Calculated properties

Crystal  Space group  Case  Functional  Bader charge of the Li atom (defect charge +1) [e]
ordered Mg₀.₅Zn₀.₅Se  P4̄m2, #115  point defect Liᵢ, alloy with ordered site occupancies  r²SCAN+rVV10  0.87